crystal  space group  functional  result
CrCs₂S₃  C2/m  DFT-r2SCAN  magnetic moment 0.00 μB/atom
PrRe₄Si₂  Cmmm  DFT-PBE  shear modulus 103.5 GPa; Young's modulus 258 GPa
lithium aluminum ditelluride  P4₁2₁2  r2SCAN+rVV10  density 3.90 g/cm³; energy above competing phases 47 meV/atom; cohesive energy 3.37 eV/atom
Li3GaP2  P-4m2  r2SCAN+rVV10  formation energy -0.71 eV/atom